First-principles data

HSE06 on r2SCAN geometries run on MgZnO2 in space group Pmc2₁ doped to 2.6×10²¹ cm⁻³ with Ge on the Mg sublattice (12.5% of sites), ordered alloy, periodic array of neutral dopants, at the undoped r2SCAN lattice, no spin-orbit coupling (remark: not checked against measurements; the host is distorted throughout the cell; the valence band edge is ill-defined) finished: calculated mean energy of the Ge s level in the gap above the valence band edge = 1.78 eV, calculated bottom of the Ge s level in the gap, above the valence band edge = 1.67 eV, calculated upper band edge of the Ge s-derived gap state, measured from the VBM = 1.85 eV, percentage occupation of the Ge s level in the gap = 100 %, percentage of the Ge s defect level within the gap projected onto Ge = 35 %